formula	space group	case	theory	result
D022 vanadium trialuminide	I4/mmm	-	rSCAN	density of states within about 0.4 eV of the Fermi level 0.252 states/eV per atom
SnSi2Ge3	Cc	neutral tin vacancy defect (Vac_{Sn}), 36-atom supercell	r²SCAN	calculated widest gap near the Fermi level 0.302 eV; calculated gap between filled and empty levels 0.000 eV